DFT results

Crystal	Space group	Case	Method	Remark	Result
tetragonal Al₃PAs₂(100) slab	I4̄m2, #119	film 5.9 angstroms in thickness	r²SCAN	doubtful: it includes the strain energy of another functional's geometry	surface energy per unit area 0.98 J/m²
NiAs-type titanium(II) sulfide(101̄0) slab	-	film 5.6 angstroms in thickness	PBE+rVV10L	-	workfunction 3.95 eV